DFT results

At the PBEsol level, CsKAuP (Ama2) shows a calculated smallest valence-to-conduction band gap at the same k-point of 1.044 eV. According to PBEsol, L21 AlFe2Ta (+1.6% biaxial strain in the (110) plane) (remark: doubtful: the gap is so narrow that the bands may be crossed or inverted) has a calculated smallest valence-to-conduction band gap at the same k-point of 0.162 eV. According to r2SCAN, Sr4Sb2O (I4mm, no. 107) (+2% uniaxial strain along [001], other dimensions held) has a calculated smallest valence-to-conduction band gap at the same k-point of 1.496 eV. At the PBEsol level, RhV (Pm-3m, no. 221) shows a net magnetic moment μ of 0.8 Bohr magnetons per atom.